Task: estimate the r2SCAN+rVV10//rev-vdW-DF2 result for PdH (palladium monohydride) (Fm-3m, cubic) (remark: not checked against measurements; counts from a falsely ferromagnetic state of an element; has imaginary modes).
Answer: heat of formation at 298 K from solid palladium and H₂ gas at 1 bar, with harmonic phonons -0.122 eV atom⁻¹

Task: estimate the rev-vdW-DF2 result for Nb₂P₅ (Pnma, orthorhombic) (remark: not checked against measurements).
Answer: enthalpy of formation at 298 K from solid Nb and black phosphorus (harmonic approximation) -0.621 eV atom⁻¹

Q: What does optB88-vdW//rev-vdW-DF2 give for C40 niobium disilicide (P6₄22, hexagonal)?
A: The enthalpy of formation at 298 K (harmonic approximation) is -0.411 eV atom⁻¹.

Task: estimate the rev-vdW-DF2 result for MoCl₂ (molybdenum dichloride) (Cmce, orthorhombic) (remark: not checked against measurements).
Answer: heat of formation at 298 K from solid molybdenum and Cl₂ gas at 1 bar, with harmonic phonons -1.063 eV atom⁻¹

Task: estimate the optB88-vdW//rev-vdW-DF2 result for orthorhombic dicobalt phosphide (remark: not checked against measurements; a lower electronic state may exist).
Answer: enthalpy of formation at 298 K from solid Co and black phosphorus (harmonic approximation) -0.463 eV atom⁻¹

Q: What does optB88-vdW//rev-vdW-DF2 give for TiP₂ (titanium diphosphide) (Pnma, orthorhombic) (remark: not checked against measurements)?
A: The enthalpy of formation at 298 K from solid Ti and black phosphorus (harmonic approximation) is -0.827 eV atom⁻¹.

Task: estimate the optB88-vdW//rev-vdW-DF2 result for orthorhombic molybdenum(VI) fluoride (remark: not checked against measurements; has imaginary modes).
Answer: heat of formation at 298 K from solid molybdenum and F₂ gas at 1 bar, with harmonic phonons -2.630 eV atom⁻¹

Q: What does r2SCAN+rVV10//rev-vdW-DF2 give for MnP-type platinum monosilicide?
A: The enthalpy of formation at 298 K (harmonic approximation) is -0.686 eV atom⁻¹.

Q: What does rev-vdW-DF2 give for RhF₅ (rhodium(V) fluoride) (P2₁/c, monoclinic) (remark: not checked against measurements; open d shells are described poorly without a U)?
A: The heat of formation at 298 K from solid rhodium and F₂ gas at 1 bar, with harmonic phonons is -1.395 eV atom⁻¹.

Task: estimate the r2SCAN+rVV10//rev-vdW-DF2 result for Pd₁₅P₂ (R-3, rhombohedral) (remark: not checked against measurements; counts from a falsely ferromagnetic state of an element).
Answer: enthalpy of formation at 298 K from solid Pd and black phosphorus (harmonic approximation) -0.266 eV atom⁻¹

Q: What does RPBE//rev-vdW-DF2 give for RhZn₁₃ (C2/m, monoclinic) (remark: not checked against measurements)?
A: The enthalpy of formation at 298 K (harmonic approximation) is -0.123 eV atom⁻¹.

Task: estimate the rev-vdW-DF2 result for WB₄ (tungsten tetraboride) (P6₃/mmc, hexagonal) (remark: not checked against measurements).
Answer: enthalpy of formation at 298 K (harmonic approximation) -0.247 eV atom⁻¹